| Formula | Space group | System | Method | Remark | Result |
|---|---|---|---|---|---|
| bare AlN(10-10) | - | F atom (bonded to C, and to Al of the surface) of intact adsorbed octafluorocyclobutane, coverage 1.08 per nm² | r²SCAN+rVV10 | - | internuclear distance of the fluorine-carbon bond 1.38 Å; adsorbate–surface F–Al bond length 2.15 Å; vertical distance above the highest heavy atom of the adsorbate-free surface 1.9 Å |
| SiH3Cl* → SiH3* + Cl* on Si-terminated TaSi2(10-12) with 9.2 Cl nm⁻² preadsorbed | - | A = 1.53 nm² | RPBE//rev-vdW-DF2 | the surface itself rearranges; the layer rearranges into a lower form than its reference; the layer has a lower arrangement that the search missed; the barrier may be too high, as the path starts above the reactants' lowest state; counts from the reactant's rearranged layer; the top may be too high, as its layer is in a higher form than the reactant's; may include a further rebuilding of the surface; the layer is metastable; the reactant is unbound in this method, so this means little | forward activation barrier from the adsorbed reactant 4.04 eV |
| OH-terminated m-HfO2(001) (7.6 bridging OH nm⁻²) | - | F atom (bonded to Xe, and to Hf of the surface) of intact adsorbed XeF2, coverage 0.95 × 10¹⁴ cm⁻² | PBEsol ΔSCF on r²SCAN+rVV10 geometries | not checked against measurements; at best metastable, as a reacted form is lower; less sure, as electrons probably drifted into a level that the hole pulls down | F 1s core-level shift (CLS) from the line of F bound to Xe in gas-phase XeF2 -0.88 eV |
| bare Si(100) p(2x2) slab with tilted dimers | - | one impact of a neutral 25 eV Xe atom, normal incidence, impact parameter 1.79 Å to a topmost Si and 0.84 Å to a second Si 1.4 Å below the top, T = 0 K | RPBE on r²SCAN geometries | not checked against measurements; a longer run might end differently; not converged with the k-mesh; one trajectory, not a mean | net energy change of the relaxed slab plus any departed species at rest, relative to the pristine slab and the free projectile 4.89 eV |
| InGaZnO4 in a low-density amorphous state at 5.24 g/cm³ | - | O atom (neighbours Zn at 1.91 Å (which has 3 O), Ga at 1.91 Å (3 O), Zn at 1.92 Å (4 O), Zn at 2.11 Å (4 O); 2.74 Å from the defect) at an O vacancy (charge 0; the missing O was bonded to 1 In, 1 Ga and 1 Zn; nearest metals In at 1.4 Å, Ga at 1.4 Å, Zn at 2.6 Å, Zn at 3.4 Å and Zn at 3.5 Å) | LAK with a full core hole on r²SCAN geometries | such values missed their lab check; a learned potential made the glass | O K-edge absorption onset shift relative to the same atom without the defect -0.41 eV; O K-edge XANES centroid shift (same atom, with defect minus without) 0.08 eV |
| trisilylamine adsorbed on hydroxylated hexagonal La2O3(0001), with 10.0 OH per nm² | - | coverage 0.83 per nm², intact | HSE06-D3//r²SCAN+rVV10 | not checked against measurements; one of several forms of this termination; the surface is metastable, as it has a lower form; a bond of the surface opens | energy of adsorption, negative when adsorption is favorable -1.63 eV |
| HfSe2-supported SnSSe layer (S-Sn-Se bottom to top) under the AbC AcB → AbC BaC sliding transition | - | bottom-up stacking notation, uppercase anions, strained into a commensurate 1×1 cell | DFT-LDA | not checked against measurements; rough, as the gap is nearly or fully closed | change in the potential step ΔV = V(vacuum above) − V(vacuum below) -159.2 mV; switchable P_2D (half the absolute change in vertical dipole per area) 0.705 pC/m; interlayer sliding energy barrier Eb from AbC AcB stacking order 23.86 meV per unit cell; sliding barrier normalized by interface area, out of AbC AcB stacking 2.028 meV Å⁻²; interlayer sliding energy barrier Eb from AbC BaC stacking order 9.61 meV per unit cell; peak interlayer shear stress (AbC AcB start) 446 MPa |
| single B atom inserted into amorphous WN | - | in one cell, at the most stable site, with nearby atoms N 1.45, N 1.47, W 2.34, W 2.35, W 2.35, W 2.68, W 2.71 Å away, without zero-point energy | RPBE on rescaled r²SCAN geometries | not checked against measurements; a most stable site has a host atom moved to another place, and a lower one may have been missed; a learned potential made the glass | per-atom solution energy at the ground-state site, relative to α-rhombohedral boron -1.34 eV |
| (101) surface of α-cristobalite (SiO2) with 4.9 F nm⁻² | - | one impact of a neutral 25 eV Ar atom, incidence normal to the surface, impact site 0.1 Å from the uppermost Si atom, passing 0.72 Å from F sitting 1.3 Å above the top and 0.10 Å from Si sitting 0.1 Å below the top, target at 0 K, depths relative to the host's topmost atom, positive down | r²SCAN molecular dynamics | one trajectory, not a mean | potential energy change ΔV at 1.2 fs along the trajectory -0.01 eV; potential energy change ΔV at 7.1 fs along the trajectory 0.13 eV; potential energy change ΔV at 13 fs along the trajectory 1.72 eV; potential energy change ΔV at 20.4 fs along the trajectory 7.91 eV; potential energy change ΔV at 30.8 fs along the trajectory 4.69 eV; potential energy change ΔV at 44.4 fs along the trajectory 10.48 eV |
| alpha-Al2O3 | R-3c | Mg on Al's site next to Mg on Al's site, in its lowest form at each charge | HSE06 hybrid DFT | the supercell may bias an open shell's anisotropy; not checked against measurements | change in defect formation energy at -1.5% volumetric strain under hydrostatic deformation, charge state 0 248 meV; change in defect formation energy at +1.5% volumetric strain under hydrostatic deformation, charge state 0 -250 meV; ΔE_form (-2% biaxial strain, (001) plane, q = 0) 468 meV; ΔE_form (+2% biaxial strain, (001) plane, q = 0) -569 meV; formation energy at -1% strain under [100] uniaxial stress relative to the unstrained crystal, charge state 0, energetically most favourable orientation 54 meV; formation energy at +1% strain under [100] uniaxial stress relative to the unstrained crystal, charge state 0, energetically most favourable orientation -115 meV |
| diamond(100)-(2×1), with one H on each dimer atom, after replacing 4.0 H per nm² by F | - | cell area 1.01 nm² | r²SCAN+rVV10 | this method missed its lab check on level shifts | highest occupied energy level in the top half of the slab with respect to vacuum -5.58 eV; vacuum-referenced CBM projected on the upper half of the slab -0.43 eV |
| Zr2Al2O7 (amorphous) | - | reaction Al-O + H2 → Al-H + H-O of one molecule with one Al-O bond, min. found across such bonds | r²SCAN+rVV10 | barely checked against measurements; a learned potential made the glass; probably about 0.2 eV too low, to judge by coupled cluster on molecules; the search is unsure in glasses with a metal | relative TS energy ΔETS (w.r.t. the gas-phase reactant and guest-free glass) 1.26 eV |
| the reactant complex of the gas-phase protolysis Zr(N(CH3)2)4 + HCOOH → Zr(N(CH3)2)3(HCOO) + HN(CH3)2 | - | singlet | ωB97X-D3(BJ) | - | ΔS with respect to the free reactants at 298 K and 1 bar -171.4 J/(mol K); sum of Hirshfeld atomic charges Σq over the fragment from reactant 1 0.14 e |
| C1 Ti1 | Fm-3m, cubic | oxygen interstitial, energetically most favorable site, O dislodges C and takes its place, 6 Ti and 1 C around O, host C moved off regular sites, for H2O decomposing to dissolved O and free H2 | PBEsol on rescaled r²SCAN geometries | not checked against measurements | solution energy without ZPE correction 1.35 eV; heat of solution with the ZPE correction calculated in r2SCAN 1.12 eV |
| an adatom of F on free-standing monolayer WSe2 (2H) under 4% biaxial tension | - | - | HSE06 hybrid DFT | not checked against measurements | uncharged-defect formation energy (μ from F2 gas) -0.47 eV |
| amorphous Ga-Zn-O with Ga:Zn = 1:1 | - | Ga atom (bonded to 4 O; 3.80 Å from the defect) at interstitial H (charge -1; as H on metal; nearest metals Zn at 1.6 Å, Zn at 2.0 Å, Zn at 3.2 Å, Ga at 3.2 Å and Zn at 3.5 Å) | LAK on r²SCAN geometries | such values missed their lab check; a learned potential made the glass; usually not the lowest form at this charge | C_Q (e²qQ/h) of ⁷¹Ga -11.3 MHz |
| clean Si0.5Ge0.5(001)-2×1 | - | band of the torsion of BH2 bonded to Si (one mode per cell) at the reacting site after the step BH3(g) → BH2* + H* (at the two atoms of one dimer (bare Si and bare Si)), 2.5 nm² cell | r²SCAN+rVV10 | not checked against measurements; the product may have lower forms | infrared band strength per cell for out-of-plane polarisation 0.0 km/mol |
| Pca21 Hf0.5Zr0.5O2 with Se replacing 6.25% of the anions | - | unstressed, a single quasi-random Hf16Zr16O60Se4 supercell, uniform P reversal in which polar and spacer layers trade places | r2SCAN meta-GGA | the same calculation in r2SCAN+rVV10 missed its lab check; real films switch at far lower fields | forward intrinsic coercive field (maximum-slope estimate from the switching path) 15.4 MV/cm; Ec,int from the path's maximum slope, backward direction 9.5 MV/cm |
| cleavage of the Ge–O bond by HF in water for the Ge(OH)3-OSiH3 cluster model of oxidized SiGe | - | no extra explicit H2O, [etchant] = 1 M, alternative associative pathway, not the lowest found | ωB97M-V/C-PCM//B3LYP-D4 | this method missed its lab check | Gibbs free energy barrier at 25 °C (largest rise from the reactants or any preceding minimum) 84.3 kJ mol⁻¹ |
| bare wurtzite ZnO(10-10) | - | etch step *OH + *OH → *O + H2O(g) (H2O forming from OH and a neighbouring OH; once the site has reacted with 2 HBr), 1.34 nm² cell | r²SCAN+rVV10 | the initial surface may have a lower form | ΔZPE for the barrier (transition state minus initial state) -0.14 eV; zero-point correction to the reaction energy to the separated products -0.12 eV |
| unmodified anatase TiO2(001) | - | etch step ClF3(g) → ClF (near the surface, with no covalent bond to it) + 2 F (each on 1 Ti), with the surface's O-O formed, and Ti-O parted (ClF3 breaking its Cl-F bond), cell area 1.28 nm² | r²SCAN+rVV10 | not checked against measurements; other bonds change too; the surface is metastable, as it has a lower form | product energy with respect to the separated reactants -3.23 eV |
| amorphous mixed oxide of indium, gallium and zinc in the atomic proportions 4:2:3 | - | O atom (bonded to 2 In and 1 Ga; 3.60 Å from the defect) at an O vacancy with one H 3.7 Å away (charge -1; as H on metal; the missing O was bonded to 1 In, 1 Ga and 2 Zn; the metals nearest to the vacant site are Zn at 1.6 Å, In at 2.0 Å, In at 2.2 Å, Zn at 2.3 Å and Ga at 3.0 Å) | r2SCAN meta-GGA | not checked against measurements; a learned potential made the glass; it may ionize in a larger cell; metals trap two of the electrons, and in HSE06 such forms are almost never as stable as charge +1; without the cell's charged background, about 0.2 eV higher per unit of positive charge; with the core hole its sign may differ | initial-state chemical shift of the O 1s binding energy from its mean in the defect-free film 0.36 eV; defect-induced initial-state shift in the O 1s binding energy of the same atom -0.04 eV |
| Al1 Ga3 P4 | P-43m, cubic | cadmium incorporated on the aluminum sublattice, chemically ordered alloy | r2SCAN meta-GGA | - | dNN(Cd–P) at q = 0 2.49 Å; cadmium displacement from the lattice site in the 0 charge state 0.04 Å; dNN(Cd–P) at q = -1 2.50 Å; cadmium displacement from the lattice site in the -1 charge state 0.01 Å |
| amorphous In-Ga-Zn oxide (In:Ga:Zn = 4:1:1) | - | O atom (neighbours Ga at 1.91 Å (which has 5 O), Ga at 2.05 Å (4 O), In at 2.10 Å (5 O), In at 2.24 Å (6 O); 2.73 Å from the defect) at an O vacancy with one H 2.0 Å away (charge 0; as H on metal; the missing O was bonded to 3 In and 1 Zn; the metals nearest to the vacant site are In at 1.9 Å, Ga at 1.9 Å, In at 2.5 Å, In at 3.0 Å and Zn at 3.0 Å) | r2SCAN meta-GGA | not checked against measurements; a learned potential made the glass; the structure isn't a minimum in HSE06; it may ionize in a larger cell; this form is never the stable one in HSE06 | ¹⁷O isotropic hyperfine coupling constant -30.6 MHz; smallest-magnitude principal component of the oxygen-17 hyperfine interaction -23.3 MHz; principal ¹⁷O hyperfine coupling constant of intermediate magnitude -23.4 MHz; principal ¹⁷O hyperfine coupling constant of largest magnitude -45.1 MHz |